Within PBEsol, Ga2Ta3 (space group P4/mbm) (crystal structure from r2SCAN) is found to have a ballistic conductance per area (across the (001) plane) of 0.553 ×10¹⁵ S/m², a ballistic conductance per area (across the (100) plane) of 0.334 ×10¹⁵ S/m², a ballistic conductance per area (across the (110) plane) of 0.316 ×10¹⁵ S/m², a ballistic conductance per area (across the (101) plane) of 0.506 ×10¹⁵ S/m² and a ballistic conductance per area (across the (111) plane) of 0.473 ×10¹⁵ S/m². Within PBEsol, L12 Pt3Zr (space group Pm-3m) (crystal structure from r2SCAN) is found to have a ballistic conductance per area (across the (001) plane) of 0.112 ×10¹⁵ S/m², a ballistic conductance per area (across the (110) plane) of 0.123 ×10¹⁵ S/m² and a ballistic conductance per area (across the (111) plane) of 0.127 ×10¹⁵ S/m². Be5Hf (space group P6/mmm) (crystal structure from r2SCAN) was studied in r²SCAN, where its ballistic conductance per area (across the (0001) plane) equals 0.358 ×10¹⁵ S/m², its ballistic conductance per area (across the (10-10) plane) equals 0.428 ×10¹⁵ S/m², its ballistic conductance per area (across the (11-20) plane) equals 0.425 ×10¹⁵ S/m² and its ballistic conductance per area (across the (10-11) plane) equals 0.404 ×10¹⁵ S/m². Within r²SCAN, Al3Ni2La5 (space group Cmcm) (relaxed using the r2SCAN functional, b the shortest axis and a the longest) is found to have a ballistic conductance per area (across the (111) plane) of 0.256 ×10¹⁵ S/m². Al3La2Ge4 (space group Cmce) (geometry optimized at the r²SCAN level, axis convention a < c < b) was studied in HSE06, where its ballistic conductance per area (across the (111) plane) equals 0.309 ×10¹⁵ S/m². Within HSE06, MnP-type MoAs (space group Pnma) (r2SCAN structure, axes b < a < c) is found to have a ballistic conductance per area (across the (111) plane) of 0.370 ×10¹⁵ S/m². Zn5Rh8B4 (space group Cmmm) (relaxed using the r2SCAN functional, c the shortest axis and b the longest) was studied in r2SCAN+SOC, where its ballistic conductance per area (across the (001) plane) equals 0.533 ×10¹⁵ S/m², its ballistic conductance per area (across the (100) plane) equals 0.367 ×10¹⁵ S/m², its ballistic conductance per area (across the (010) plane) equals 0.263 ×10¹⁵ S/m², its ballistic conductance per area (across the (110) plane) equals 0.349 ×10¹⁵ S/m², its ballistic conductance per area (across the (101) plane) equals 0.513 ×10¹⁵ S/m² and its ballistic conductance per area (across the (011) plane) equals 0.527 ×10¹⁵ S/m². Within r2SCAN+SOC, Ru2CsAs2 (space group I4/mmm) (crystal structure from r2SCAN) is found to have a ballistic conductance per area (across the (001) plane) of 0.128 ×10¹⁵ S/m², a ballistic conductance per area (across the (100) plane) of 0.399 ×10¹⁵ S/m², a ballistic conductance per area (across the (110) plane) of 0.405 ×10¹⁵ S/m², a ballistic conductance per area (across the (101) plane) of 0.392 ×10¹⁵ S/m² and a ballistic conductance per area (across the (111) plane) of 0.402 ×10¹⁵ S/m².